Computed values

HISS run on TaVSn2Se8 (space group P-1) (remark: doubtful: it includes the strain energy of another functional's geometry) finished: ΔH_mix relative to TaSnSe4 (C2/m) and VSnSe4 (C2/m) = -72.73 meV atom⁻¹